| Compound | Symmetry | Case | Functional | Remark | Result |
|---|---|---|---|---|---|
| PbSnSSe | - | 2D form, +0.75% in-plane biaxial strain | DFT-LDA | - | hole mass (harmonic mean over directions) 0.204 m_e; energy relative to the unstrained cell 1.111 meV/atom; mean in-plane stress, positive in tension 0.518 N/m |
| In6TeSe2S3 | Cm | uniaxially strained by -3.6% along [100] | PBE+D3(BJ) | - | hole mass (harmonic mean over directions) 0.206 m_e; energy relative to the unstrained cell 6.469 meV/atom; uniaxial stress, positive in tension -1.975 GPa |
| Cd3ZnTe2Se2 | Amm2 | -1.2% uniaxial strain along [001] | GGA-PBEsol | - | hole mass (harmonic mean over directions) 0.134 m_e; energy relative to the unstrained cell 0.415 meV/atom; uniaxial stress, positive in tension -0.323 GPa |
| ZrBr4 | P2/c | -3% biaxial strain in the (001) plane | rev-vdW-DF2 | doubtful | hole mass (harmonic mean over directions) 1.186 m_e |